DFT results

Ba$_{2}$Te$_{3}$ (110) (I4$_{1}$md, no. 109), 9.4 Å thick film by optB88-vdW → conduction band minimum below the vacuum level 3.65 eV